First-principles data

crystal & space group & functional & remark & result & experiment \\
\hline
AuPt$_{2}$Ru & R$\bar{3}$m & GGA-PBEsol & - & elastic tensor component C$_{13}$ 181.2 GPa; elastic tensor component C$_{33}$ 377.7 GPa; elastic tensor component C$_{44}$ 54.20 GPa; Poisson's ratio (Voigt–Reuss–Hill average) 0.360; speed of sound (longitudinal, polycrystalline) 4.401 km s⁻¹; transverse elastic wave velocity in the polycrystal 2.058 km s⁻¹ & - \\
Mn$_{5}$Si & P4/mmm & GGA-PBEsol & - & elastic tensor component C$_{13}$ 226.2 GPa; elastic tensor component C$_{33}$ 345.2 GPa; elastic tensor component C$_{44}$ 183.0 GPa; max. atomic spin moment m$_{s}$ 1.019 μB; Poisson's ratio (Voigt–Reuss–Hill average) 0.293; speed of sound (longitudinal, polycrystalline) 7.426 km s⁻¹ & - \\
GaMnV & I4mm & GGA-PBEsol & - & elastic tensor component C$_{13}$ 143.9 GPa; elastic tensor component C$_{33}$ 285.5 GPa; elastic tensor component C$_{44}$ 93.22 GPa; Poisson's ratio (Voigt–Reuss–Hill average) 0.298; speed of sound (longitudinal, polycrystalline) 6.416 km s⁻¹; transverse elastic wave velocity in the polycrystal 3.441 km s⁻¹ & - \\
GaCuNiLa & R3m & GGA-PBEsol & - & elastic tensor component C$_{13}$ 56.79 GPa; elastic tensor component C$_{33}$ 114.3 GPa; elastic tensor component C$_{44}$ 24.15 GPa; Poisson's ratio (Voigt–Reuss–Hill average) 0.330; speed of sound (longitudinal, polycrystalline) 4.220 km s⁻¹; transverse elastic wave velocity in the polycrystal 2.128 km s⁻¹ & - \\
CuNi$_{3}$Pt$_{2}$ & P4/mmm & GGA-PBEsol & - & elastic tensor component C$_{13}$ 196.0 GPa; elastic tensor component C$_{33}$ 256.9 GPa; elastic tensor component C$_{44}$ 139.6 GPa; max. atomic spin moment m$_{s}$ 0.700 μB; Poisson's ratio (Voigt–Reuss–Hill average) 0.319; speed of sound (longitudinal, polycrystalline) 4.986 km s⁻¹ & - \\
PbMgSSe & P$\bar{6}$m2 & GGA-PBEsol & - & elastic tensor component C$_{13}$ 40.95 GPa; elastic tensor component C$_{33}$ 135.4 GPa; elastic tensor component C$_{44}$ 27.15 GPa; Poisson's ratio (Voigt–Reuss–Hill average) 0.312; speed of sound (longitudinal, polycrystalline) 3.952 km s⁻¹; transverse elastic wave velocity in the polycrystal 2.064 km s⁻¹ & - \\
Ni$_{2}$TiZrGe$_{2}$ & R3m & GGA-PBEsol & - & elastic tensor component C$_{13}$ 95.29 GPa; elastic tensor component C$_{33}$ 274.8 GPa; elastic tensor component C$_{44}$ 83.93 GPa; Poisson's ratio (Voigt–Reuss–Hill average) 0.263; speed of sound (longitudinal, polycrystalline) 6.161 km s⁻¹; transverse elastic wave velocity in the polycrystal 3.493 km s⁻¹ & - \\
PtBa$_{2}$ & R$\bar{3}$m & GGA-PBEsol & - & elastic tensor component C$_{13}$ 8.91 GPa; elastic tensor component C$_{33}$ 14.64 GPa; elastic tensor component C$_{44}$ 4.56 GPa; Poisson's ratio (Voigt–Reuss–Hill average) 0.296; speed of sound (longitudinal, polycrystalline) 1.999 km s⁻¹; transverse elastic wave velocity in the polycrystal 1.076 km s⁻¹ & - \\
AlCu$_{2}$Pt & I$\bar{4}$m2 & GGA-PBEsol & - & elastic tensor component C$_{13}$ 169.4 GPa; elastic tensor component C$_{33}$ 234.2 GPa; elastic tensor component C$_{44}$ 79.21 GPa; Poisson's ratio (Voigt–Reuss–Hill average) 0.359; speed of sound (longitudinal, polycrystalline) 4.843 km s⁻¹; transverse elastic wave velocity in the polycrystal 2.269 km s⁻¹ & - \\
TiTl$_{2}$LiCl$_{6}$ & P$\bar{3}$m1 & GGA-PBEsol & - & elastic tensor component C$_{13}$ 0.77 GPa; elastic tensor component C$_{33}$ 28.97 GPa; elastic tensor component C$_{44}$ 0.68 GPa; max. atomic spin moment m$_{s}$ 0.809 μB; Poisson's ratio (Voigt–Reuss–Hill average) 0.344 & - \\
AlZnY$_{2}$ & P4/mmm & GGA-PBEsol & - & elastic tensor component C$_{13}$ 54.85 GPa; elastic tensor component C$_{33}$ 98.00 GPa; elastic tensor component C$_{44}$ 63.20 GPa; Poisson's ratio (Voigt–Reuss–Hill average) 0.248; speed of sound (longitudinal, polycrystalline) 4.937 km s⁻¹; transverse elastic wave velocity in the polycrystal 2.859 km s⁻¹ & - \\
Zn$_{2}$Pd$_{3}$Ti & P4/mmm & GGA-PBEsol & - & elastic tensor component C$_{13}$ 154.0 GPa; elastic tensor component C$_{33}$ 208.5 GPa; elastic tensor component C$_{44}$ 94.12 GPa; max. atomic spin moment m$_{s}$ 0.219 μB; Poisson's ratio (Voigt–Reuss–Hill average) 0.340; speed of sound (longitudinal, polycrystalline) 5.059 km s⁻¹ & - \\
Sn$_{2}$Zr$_{2}$SSe$_{7}$ & P3m1 & rev-vdW-DF2 & - & elastic tensor component C$_{13}$ 12.10 GPa; elastic tensor component C$_{33}$ 33.92 GPa; elastic tensor component C$_{44}$ 10.44 GPa; Poisson's ratio (Voigt–Reuss–Hill average) 0.237 & - \\
Fe2Co2PtNi & P-3m1 & GGA-PBEsol & - & elastic tensor component C$_{13}$ 111.5 GPa; elastic tensor component C$_{33}$ 479.1 GPa; elastic tensor component C$_{44}$ 49.94 GPa; max. atomic spin moment m$_{s}$ 2.742 μB; Poisson's ratio (Voigt–Reuss–Hill average) 0.344; speed of sound (longitudinal, polycrystalline) 5.410 km s⁻¹ & - \\
Ba2ZnAl & R3m & GGA-PBEsol & - & elastic tensor component C$_{13}$ 6.69 GPa; elastic tensor component C$_{33}$ 23.38 GPa; elastic tensor component C$_{44}$ 2.36 GPa; Poisson's ratio (Voigt–Reuss–Hill average) 0.338; speed of sound (longitudinal, polycrystalline) 2.198 km s⁻¹; transverse elastic wave velocity in the polycrystal 1.088 km s⁻¹ & - \\
ZnPtBa & P$\bar{6}$m2 & GGA-PBEsol & - & elastic tensor component C$_{13}$ 37.75 GPa; elastic tensor component C$_{33}$ 68.67 GPa; elastic tensor component C$_{44}$ 23.69 GPa; Poisson's ratio (Voigt–Reuss–Hill average) 0.349; speed of sound (longitudinal, polycrystalline) 3.148 km s⁻¹; transverse elastic wave velocity in the polycrystal 1.518 km s⁻¹ & - \\
WRh2Cu & I4/mmm & GGA-PBEsol & - & elastic tensor component C$_{13}$ 242.8 GPa; elastic tensor component C$_{33}$ 414.0 GPa; elastic tensor component C$_{44}$ 149.5 GPa; Poisson's ratio (Voigt–Reuss–Hill average) 0.320; speed of sound (longitudinal, polycrystalline) 5.634 km s⁻¹; transverse elastic wave velocity in the polycrystal 2.902 km s⁻¹ & - \\
Ni$_{3}$CoFe$_{2}$ & P$\bar{3}$m1 & GGA-PBEsol & - & elastic tensor component C$_{13}$ 110.6 GPa; elastic tensor component C$_{33}$ 437.0 GPa; elastic tensor component C$_{44}$ 86.01 GPa; max. atomic spin moment m$_{s}$ 2.416 μB; Poisson's ratio (Voigt–Reuss–Hill average) 0.301; speed of sound (longitudinal, polycrystalline) 6.171 km s⁻¹ & - \\
D022 MoNi3 & I4/mmm & GGA-PBEsol & - & elastic tensor component C$_{13}$ 204.5 GPa; elastic tensor component C$_{33}$ 364.1 GPa; elastic tensor component C$_{44}$ 152.7 GPa; Poisson's ratio (Voigt–Reuss–Hill average) 0.318; speed of sound (longitudinal, polycrystalline) 6.396 km s⁻¹; transverse elastic wave velocity in the polycrystal 3.304 km s⁻¹ & - \\
TlGeSbBr$_{6}$ & P312 & GGA-PBEsol & - & elastic tensor component C$_{13}$ 12.43 GPa; elastic tensor component C$_{33}$ 14.19 GPa; elastic tensor component C$_{44}$ 7.10 GPa; Poisson's ratio (Voigt–Reuss–Hill average) 0.355; speed of sound (longitudinal, polycrystalline) 2.192 km s⁻¹; transverse elastic wave velocity in the polycrystal 1.038 km s⁻¹ & - \\
YLaPS & R3m & GGA-PBEsol & - & elastic tensor component C$_{13}$ 66.33 GPa; elastic tensor component C$_{33}$ 134.5 GPa; elastic tensor component C$_{44}$ 74.97 GPa; Poisson's ratio (Voigt–Reuss–Hill average) 0.252; speed of sound (longitudinal, polycrystalline) 5.556 km s⁻¹; transverse elastic wave velocity in the polycrystal 3.199 km s⁻¹ & - \\
Ba2NiGe & R3m & GGA-PBEsol & - & elastic tensor component C$_{13}$ 2.89 GPa; elastic tensor component C$_{33}$ 22.16 GPa; elastic tensor component C$_{44}$ 1.41 GPa; Poisson's ratio (Voigt–Reuss–Hill average) 0.344 & - \\
Zn$_{2}$HgCd$_{3}$Te$_{6}$ & P3m1 & GGA-PBEsol & - & elastic tensor component C$_{13}$ 29.21 GPa; elastic tensor component C$_{33}$ 76.79 GPa; elastic tensor component C$_{44}$ 14.36 GPa; Poisson's ratio (Voigt–Reuss–Hill average) 0.334 & - \\
InPtRh$_{2}$ & I4/mmm & GGA-PBEsol & - & elastic tensor component C$_{13}$ 189.1 GPa; elastic tensor component C$_{33}$ 298.6 GPa; elastic tensor component C$_{44}$ 111.9 GPa; Poisson's ratio (Voigt–Reuss–Hill average) 0.336; speed of sound (longitudinal, polycrystalline) 4.867 km s⁻¹; transverse elastic wave velocity in the polycrystal 2.417 km s⁻¹ & - \\
Pt$_{3}$Cr & P6$_{3}$/mmc & r2SCAN meta-GGA & - & elastic tensor component C$_{13}$ 150.8 GPa; elastic tensor component C$_{33}$ 321.6 GPa; elastic tensor component C$_{44}$ 35.83 GPa; max. atomic spin moment m$_{s}$ 3.248 μB; Poisson's ratio (Voigt–Reuss–Hill average) 0.357; speed of sound (longitudinal, polycrystalline) 4.242 km s⁻¹ & Pt3Cr (Pm-3m): ordered moment 2.22 μB (for Cr, 300 K, ordered alloy) \\
Ir$_{3}$Mn & P6$_{3}$/mmc & GGA-PBEsol & not the ground state & elastic tensor component C$_{13}$ 190.5 GPa; elastic tensor component C$_{33}$ 590.6 GPa; elastic tensor component C$_{44}$ 123.5 GPa; max. atomic spin moment m$_{s}$ 1.922 μB; Poisson's ratio (Voigt–Reuss–Hill average) 0.279; speed of sound (longitudinal, polycrystalline) 5.240 km s⁻¹ & - \\
Hf$_{2}$CSb & R$\bar{3}$m & GGA-PBEsol & - & elastic tensor component C$_{13}$ 111.8 GPa; elastic tensor component C$_{33}$ 226.4 GPa; elastic tensor component C$_{44}$ 52.50 GPa; Poisson's ratio (Voigt–Reuss–Hill average) 0.353; speed of sound (longitudinal, polycrystalline) 4.214 km s⁻¹; transverse elastic wave velocity in the polycrystal 2.006 km s⁻¹ & - \\
Sc$_{2}$MgGeO$_{6}$ & R3 & GGA-PBEsol & - & elastic tensor component C$_{13}$ 93.91 GPa; elastic tensor component C$_{33}$ 234.2 GPa; elastic tensor component C$_{44}$ 84.18 GPa; Poisson's ratio (Voigt–Reuss–Hill average) 0.284 & - \\
Zn$_{2}$HgBeS$_{4}$ & R3m & GGA-PBEsol & - & elastic tensor component C$_{13}$ 50.43 GPa; elastic tensor component C$_{33}$ 157.3 GPa; elastic tensor component C$_{44}$ 28.35 GPa; Poisson's ratio (Voigt–Reuss–Hill average) 0.320; speed of sound (longitudinal, polycrystalline) 4.793 km s⁻¹; transverse elastic wave velocity in the polycrystal 2.467 km s⁻¹ & - \\
CoIrLaO$_{6}$ & P312 & GGA-PBEsol & - & elastic tensor component C$_{13}$ 112.2 GPa; elastic tensor component C$_{33}$ 170.9 GPa; elastic tensor component C$_{44}$ 54.79 GPa; max. atomic spin moment m$_{s}$ 0.819 μB; Poisson's ratio (Voigt–Reuss–Hill average) 0.356; speed of sound (longitudinal, polycrystalline) 5.495 km s⁻¹ & - \\
AlInCu$_{2}$Te$_{4}$ & I$\bar{4}$ & GGA-PBEsol & - & elastic tensor component C$_{13}$ 44.45 GPa; elastic tensor component C$_{33}$ 72.80 GPa; elastic tensor component C$_{44}$ 31.11 GPa; Poisson's ratio (Voigt–Reuss–Hill average) 0.314; speed of sound (longitudinal, polycrystalline) 3.845 km s⁻¹; transverse elastic wave velocity in the polycrystal 2.001 km s⁻¹ & - \\
In$_{3}$Sc$_{4}$N$_{7}$ & R3 & GGA-PBEsol & - & elastic tensor component C$_{13}$ 102.7 GPa; elastic tensor component C$_{33}$ 384.0 GPa; elastic tensor component C$_{44}$ 108.9 GPa; Poisson's ratio (Voigt–Reuss–Hill average) 0.249 & - \\